crystal & space group & system & functional & remark & result \\
\hline
HPbOI & C2/m, No. 12 & free-standing 2D crystal, 1L & HISS & - & electron affinity 2.76 eV \\
TiPd4Ni3Ge4 & P-42m, No. 111 & (0 0 1) facet, film thickness 12.8 Å & HSE06 & doubtful: it includes the strain energy of another functional's geometry & surface energy 0.85 J/m² \\